{"compound": "Rh4InSn6", "space_group": "I-42m", "system": "(0 0 1) face, d_slab = 14.5 Å", "method": "DFT (r2SCAN)", "WF [eV]": 4.68}